First-principles data

compound & space group & case & method & average distance between the defect N atom and 2 neighboring C atoms [angstrom] \\
\hline
cubic carbon & #227 & As$_{C}$–N$_{C}$ pair, charge +1, Cs symmetry & RPBE at r2SCAN's lattice & 1.441 \\